DFT results

compound & theory & remark & ΔG of adsorption at 200 °C and a pressure of 10 Pa, harmonic adsorbate model [eV] & ΔG of adsorption at 300 °C and a pressure of 10 Pa, harmonic adsorbate model [eV] & ΔG of adsorption at 400 °C and a pressure of 10 Pa, harmonic adsorbate model [eV] \\
\hline
Ir(C2H4)2Cp adsorbed on Ir(211) & RPBE//rev-vdW-DF2 & the same calculation in rev-vdW-DF2 missed its lab check on binding energies; an adsorbate's ring lies on the surface, and has nearly left its metal; some starts fell apart, so it may be short-lived & -1.02 & -0.72 & -0.42 \\